Task: estimate the r2SCANh result for Ba<sub>2</sub>GeS<sub>4</sub> [Pnma, no. 62].
Answer: theoretical direct gap E<sub>g</sub>^dir 3.43 eV, density 4.10 g cm⁻³ and energy relative to the most stable decomposition products 18 meV/atom
Experimentally, it has a density of 4.15 g/cm³ (orthorhombic).

Task: estimate the r2SCAN+rVV10 result for CuMnI3 [C2221].
Answer: shear modulus 10 GPa and Young's modulus of elasticity 25 GPa

Q: What does PBE give for CaSc<sub>2</sub>SnO<sub>6</sub> [P-1, no. 2]?
A: The formation enthalpy is -2.86 eV atom⁻¹.

Task: estimate the r2SCAN+U result for BaMnFe<sub>3</sub>O<sub>7</sub> [P3, no. 143].
Answer: formation enthalpy -2.03 eV atom⁻¹

Task: estimate the HSE06 result for Pb4SnTe5 [I4/mmm].
Answer: theoretical band gap 0.84 eV
Measurements on Pb0.8Sn0.2Te (alloy, Fm-3m) find a band gap of 0.21 eV (300 K, p-type, electrolyte contact, near-surface region, capacitance-voltage extrapolation).

Task: estimate the r²SCAN result for TlCrOF<sub>2</sub> [P4/mmm, no. 123].
Answer: atomic volume 12.9 Å^3/atom

Q: What does r²SCAN give for CuGeO<sub>3</sub> (copper germanate) [P2<sub>1</sub>/c, no. 14]?
A: The formation enthalpy is -1.32 eV atom⁻¹.

Q: What does HSE06 give for LuOCl [Pmmn]?
A: The net spin moment is 0.00 μB/atom.